Calculated properties

* Rb2CaCl4 in I4/mmm: r2SCAN+rVV10 bulk elastic modulus 22 GPa